{"formula": "KO8ScSe2", "sg": "C2/m, no. 12", "xc": "r2SCAN shifted to the HSE06 gap", "n (E ∥ b, λ = 589 nm)": 1.66, "refractive index n along [100] at λ = 589 nm": 1.67, "index of refraction along c at a wavelength of 589 nm": 1.69}
{"formula": "rubidium chlorochromate (RbCrO3Cl)", "sg": "P2_1/c, no. 14", "xc": "r2SCAN shifted to the HSE06 gap", "refractive index along a* (λ = 589 nm)": 1.84, "n (E ∥ b, λ = 589 nm)": 1.90, "index of refraction along c at a wavelength of 589 nm": 1.91}